Simulation summary

CaSr3K2Rb2As4 (Fmm2) by MACE-MPA-0+D3(BJ) (machine-learned potential) -> bulk modulus 22 GPa